{"formula": "strontium iodide SrI2", "sg": "Pbca, No. 61", "case": "(010) surface, 22.7 Å film", "xc": "HISS", "computed smallest direct gap [eV]": 4.974}
{"formula": "V2TiMoS8", "sg": "Pmm2", "xc": "DFT-LDA", "density of states within about 0.4 eV of the Fermi level [states/eV per atom]": 0.584, "spin polarisation near the Fermi level [%]": 5.85, "largest spin moment on one atom [μB]": 0.479}